Calculated properties

crystal, system, method, remark, solution energy (taking up rock-salt MgO and H2O and giving off β-Ga2O3) [eV per Mg], magnitude of the doping-induced change in the vacuum-level step [eV]
free-standing β-Ga2O3 (100) slab (C2/m phase) with 6 cation layers, "indexed on a 12.2 × 3.0 × 5.8 Å cell, 2×1 cell, bare, doped with 1 Mg for Ga and 1 interstitial H per 35 Å² cell, dopants in the middle layers", PBEsol on r2SCAN+rVV10 geometries, not checked against measurements, -0.103, 0.17